First-principles data

a polar o-phase (Pca21) Hf0.5Zr0.5O2 (111) film with 6 layers of metal ions and vacuum on both sides (polar axis c, Hf and Zr in alternate planes, with 1 × (OH⁻ added on the positive face and H⁺ added on the negative face), doped with 2 Gd for Hf and 1 O vacancy per 45 Å² cell, dopants in the outermost cation layer at the polarization's negative face) was studied in PBEsol on r²SCAN+rVV10 geometries (remark: not checked against measurements; includes a lasting rearrangement of the host), where its energy to dissolve cubic bixbyite Gd2O3 in the host and precipitate monoclinic HfO2 equals -0.527 eV per Gd.
Within r2SCAN, Sn (I4_1/amd) (A5 (β-Sn) structure, shear system (010)[001], other stress components free to relax) is found to have a normal strain εn across the shear plane at γ = 1.4% of 0.0 %, a normal strain εn across the shear plane at γ = 3.5% of 0.0 %, a normal strain εn across the shear plane at γ = 5.2% of -0.2 %, a normal strain εn across the shear plane at γ = 6.1% of -0.4 %, a normal strain εn across the shear plane at γ = 7% of -0.7 % and a normal strain εn across the shear plane at γ = 7.4% of -0.9 %.
Within rev-vdW-DF2, the step HCOOH* → CHOH* + O* on COD-precovered Ru(0001) (1.3 COD/nm²) (1.59 nm² cell, cod: 1,5-cyclooctadiene) (remark: this method missed its lab check on clean surfaces' barriers; the clean surface's cell may differ in width) is found to have a ΔΔE_TS (covered − clean, each vs. gas phase) of 0.13 eV.
Within r2SCAN, a C_Al center in aluminum nitride (AlN) (overall spin moment 1 μB when the defect charge is +2, 0 μB when it is +1) (remark: one charge would lose its carrier to a band) is found to have a generalised configuration coordinate offset ΔQ between the +2 and +1 charge states of 3.67 amu^½ Å and a maximum displacement of any atom between the q = +2 and q = +1 geometries of 0.62 Å.
Within LC-ωPBE-D3(BJ)/SMD//B3LYP-D4, aqueous Si-O bond rupture in the Si(OH)3-OSi(NH2)3 cluster model of Si oxynitride with OH⁻ as the etching species (plus 3 explicit H2O, etchant conc. 1 M, proceeding associatively) (remark: this method missed its lab check) is found to have a G(reactant complex) − G(separated reactants) at 25 °C of -5.5 kJ mol⁻¹, a ΔG_TS1 relative to the sum of the isolated reactants (Si–O bond making, T = 25 °C) of 53.6 kJ mol⁻¹, a ΔG of the adduct intermediate with respect to the separate reactants at 25 °C of 16.8 kJ mol⁻¹, a relative free energy of TS2 at 25 °C (Si-O cleavage, separated reactants taken as zero) of 37.1 kJ mol⁻¹ and a free energy of the product complex with respect to the isolated reactants at 25 °C of -1.2 kJ mol⁻¹.
Within PBEsol, Mn_6 cluster adsorbed on Ti(0001) (most stable structure located, not reacted with the substrate) (remark: the same calculation in r2SCAN+rVV10 missed its lab check; includes a change of the slab's own moment; a larger cell may hold a lower, longer shape; the program warned about an electronic state; the slab's magnetism may be an artefact; its magnetic state differs between methods) is found to have a binding energy of one atom to the rest of the adsorbed cluster, relative to an isolated adatom (positive if bound) of 0.36 eV.
Within r²SCAN-D4/SMD//B3LYP-D4 with no outer waters and a literature proton hydration energy, the dissociation of aqueous [Pd(C3H2O4)(H2O)2] into H⁺ and [Pd(C3H2O4)(OH)(H2O)]⁻ (ligand, in any protonation state: malonate) (remark: the same calculation in ωB97M-V/SMD missed its lab check; the method's mean absolute error on like measurements is 4.0 log units) is found to have a pKa value at 25 °C of 5.1.
Within HSE06, the P_Si–Ti_Hf pair in hafnon (HfSiO4) (charge -3, spin 1, about C1 symmetry, nucleus: Ti with 7 O at 2.10 to 2.44 Å, part of the defect and with the most spin) (remark: transition-metal guests' couplings missed their lab check; much of the isotropic part may be the PAW potential's error; the orbital term is left out, and may be large) is found to have an isotropic hyperfine parameter a for ⁴⁷Ti of 41.3 MHz.
Within B2GP-PLYP-D3(BJ)//ωB97X-D3(BJ), gaseous Hf(iPr)(NMe2)3 (name: tris(dimethylamido)(isopropyl)hafnium) (remark: not checked against measurements; the ion is at best metastable) is found to have an EA (adiabatic) of -0.70 eV and a first VDE of the corresponding monoanion of 0.24 eV.
Within optB88-vdW on rev-vdW-DF2 geometries, an ordered monolayer of the amine C10H6F17N (R-NH2 → RNH2*, R = 1H,1H,2H,2H-perfluorodecyl) on bare RuAl(110) surface (coverage 2.66 molecules nm⁻², 1 per surface cell) (remark: this kind of calculation missed its lab check; r2SCAN+rVV10's magnetism here may be an artefact; such changes were mostly too negative; noisy by about 0.05 eV) is found to have a work function shift relative to the uncoated surface of -1.05 eV.
Within PBEsol, the band of the Si-O stretch of OH bonded to Si (mixed with the motion of the slab's own bonds; 3 modes per cell) at the reacting site before the step O-HfBr3* + H2O → O-HfBr2(OH)* + HBr (earlier: HfBr4 binds at O-H and loses Br as HBr) on (101) surface of α-cristobalite SiO2 with 4.9 Q³ silanols/nm² (cell area 1.6 nm²) (remark: such values missed their lab check in r2SCAN+rVV10) is found to have a mean harmonic wavenumber weighted by IR intensity of 957 1/cm.
An ordered monolayer of the alcohol C18H38O (R-OH → RO* + ½ H2, R = octadecyl) on clean tantalum (110) surface was studied in optB88-vdW on rev-vdW-DF2 geometries (remark: this kind of calculation missed its lab check), where its surface coverage that minimizes the energy per molecule (out of 3.72, 4.35 and 5.21) equals 3.72 molecules/nm².
Within ωB97M-V/SMD//B3LYP-D4, the first intermediate along the pathway for aqueous Zr–O cleavage by HF in ZrO2 modeled as the Zr(OH)3-OZr(OH)3 cluster (1 further explicit water, etchant at 1 mol/L, a path on which the metal first binds the new group; at this point: with the bond whole and a new group other than water on the metal) is found to have a Zr-O Wiberg bond order (bond to the leaving group) of 0.74, an intrinsic atomic orbital (IAO) charge on the Zr center of 1.73 e, a partial charge on the leaving oxygen from intrinsic atomic orbital analysis of -0.85 e and a Zr–F Wiberg index for the newly created bond of 0.59.
GaN with dual cation substitution by Zn (6.25%) and W (2.08%) in the layered-hexagonal (h-BN-type) phase, layers held planar (zero external stress, random alloy modelled by one Ga44Zn3WN48 SQS) was studied in PBEsol (remark: not checked against measurements), where its a-axis length equals 3.312 Å and its lattice constant c equals 4.738 Å.
Within PBEsol ΔSCF on r²SCAN geometries, the O_P–V_Ga pair in gallium phosphide (GaP) (charge -2, atom: Ga with 1 O at 1.99 Å and 3 P at 2.38 to 2.40 Å, 2.0 Å from the defect) (remark: such values missed their lab check, which had only other elements; one k-point can split like atoms by about 0.3 eV; it probably gave Ga-O's shift in GaAs the wrong sign) is found to have a binding-energy shift of the Ga 2p photoemission peak from its position in the defect-free material of -0.09 eV.
A Pd_Sn center in rutile SnO2 (energetically preferred configuration in each charge state) was studied in DD-r²SCAN (remark: not checked against measurements), where its P_min (q = 0), lowest principal value of the elastic dipole tensor Pij (P > 0 for expansion) equals -7.3 eV, its P2 (q = 0), elastic dipole tensor eigenvalue with P1 ≤ P2 ≤ P3 (positive for expansion) equals -6.7 eV and its P1 in the 0 charge state (elastic dipole principal values ordered P1 ≥ P2 ≥ P3, positive for dilatation of the crystal) equals -5.5 eV.
the reaction Mo(acac)3(g) + 3/4 (CH3)3CNH2(g) → Mo(s) + 3/4 CH3C(CH2)CH3(g) + 3/4 CH3CN(g) + 21/4 C2H4(g) + 3 CO2(g) (acac: acetylacetonate) was studied in r²SCAN+rVV10//rev-vdW-DF2 (remark: this method missed its lab check, putting depositions too far uphill), where its ΔE_elec of reaction equals 7.01 eV, its free energy change of the reaction at 200 °C, 1 bar of each gas equals 0.45 eV, its free energy change of the reaction at 300 °C, 1 bar of each gas equals -0.79 eV and its free energy change of the reaction at 400 °C, 1 bar of each gas equals -2.02 eV.
Within r2SCAN, the Si_N–H_i pair in β-Si3N4 (N site, CN = 3 (Si), d_avg = 1.74 Å, M = 1 μB (q = -1), 0 μB (q = -2), metastable at q = -1) (remark: one charge is never the lowest (negative U); the pair isn't bound at some charges) is found to have a generalised configuration coordinate offset ΔQ between the -1 and -2 charge states of 2.17 amu^½ Å and a maximum displacement of any atom between the q = -1 and q = -2 geometries of 0.41 Å.
a Si dangling bond (backed by two Si and one Ge) with added F near the interface of nitrided SiO2 on Si0.75Ge0.25(110) strained to Si (d_int = 0.7 Å (in Si0.75Ge0.25, from interface #1)) was studied in r2SCAN (remark: one site in one model; shallow levels aren't counted; a lower structure may be missing), where its charge state stable throughout the band gap of Si0.75Ge0.25 equals 0.00 e.
Within r²SCAN on HSE06 geometries, an Ir_In center in cubic In2O3 (charge +3, spin 3/2, on the In site with 6 O at a mean 2.18 Å, about S6 symmetry, nucleus: O with 4 In at 2.09 to 2.29 Å, 4.02 Å from the atom with the most spin, mean of 6 alike) (remark: in a test radical the isotropic part was over 25% off the all-electron value) is found to have an isotropic ¹⁷O hyperfine constant A_iso of -3.48 MHz and an axial component of the ¹⁷O hyperfine tensor, (A∥ − A_iso)/2 of -1.36 MHz.
Within r²SCAN on HSE06 geometries, the Sn_Si–Ni_i pair in Si (charge +1, spin 1/2, about Cs symmetry, nucleus: Si with 4 Si at 2.34 to 2.36 Å, 4.57 Å from the atom with the most spin, mean of 2 alike) (remark: sensitive to the k-mesh) is found to have a spin-up minus spin-down electron count in the atom's Voronoi cell of 0.019 electrons.
a ferroelectric o-phase (Pca21) Hf0.5Zr0.5O2 (001) layer between two grounded O-terminated IrO2 (100) contacts (8 cation planes thick, ordered alloy, rutile IrO2 strained to fit the film, abrupt single-domain model, polarization counted from cubic fluorite, with 1/2 O added and 1/2 H added for each outermost cation at its top interface, polarized away from the top interface, planes counted from the interface that the polarization points away from) was studied in r²SCAN+rVV10 (remark: not checked against measurements), where its polar cation–anion offset (out of plane, cation plane no. 7) equals 0.17 Å.
The reaction O-InCl2* + H2O → O-InCl(OH)* + HCl (co-reactant's ligand exchange; following O-H* + InCl3 → O-InCl2* + HCl; the grafted In is bonded to one O and one OH of the surface) on hydroxylated wurtzite ZnO(0001), with 5.6 bridging OH per nm² (1.08 nm² cell) was studied in RPBE//r²SCAN+rVV10 (remark: not checked against measurements; the polar slab has an unscreened field), where its binding energy before reaction (negative if bound) equals -0.78 eV, its overall reaction energy, from separated reactants to separated products equals 0.73 eV and its reaction energy for the lowest-energy site found, between separated reactants and separated products equals 0.64 eV.
the short-circuited IrO2(101)/wz-ZnO(0001)/IrO2(101) heterostructure with each electrode terminated by its O plane (8 cation planes thick, rutile IrO2 strained to fit the film, abrupt single-domain model, planes counted from the interface that the polarization points away from) was studied in r²SCAN+rVV10 (remark: not checked against measurements), where its polar cation–anion offset (out of plane, cation plane no. 7) equals 0.60 Å and its polar cation–anion offset (out of plane, cation plane no. 8) equals 0.61 Å.